When C in place of Si close to the boundary between the SiO2 film and the 4H-SiC(1-100) substrate (site with 1 C and 3 O neighbors in amorphous SiO2, 0.3 Å away from interface 1) is calculated with hybrid DFT (HSE06) (remark: one site in one model; one charge is only metastable; involves a charge that breaks a bond of the interface's own; this method missed its lab check; includes rebonding), the ε_vert(-1 → 0) − E_VBM of 4H-SiC is 1.40 eV, the E(q = 0, geometry of q = -1) − E(q = 0, relaxed geometry) is 2.57 eV and the ΔQ (0/-1) is 4.7 amu^½ Å.